- In2BiPO8 in Immm: DFT (r2SCAN) (remark: doubtful: the cell and its end members may not have kept one structure) enthalpy of mixing ΔH_mix from the Cmmm end members InBiO4 and InPO4 37.83 meV per atom